rVV10 predicts that InSb2Se in R3m, #160 (remark: without LO-TO splitting) has a top optical phonon of 166 cm⁻¹.